{"compound": "monoclinic Br6Cd2LiTl", "space_group": "C2/c, monoclinic", "method": "r2SCAN+rVV10", "volume [Å³ per atom]": 32.8}
{"compound": "monoclinic CoIrLa6Sn2", "space_group": "C2/m, monoclinic", "method": "r2SCAN", "volume [Å³ per atom]": 32.0}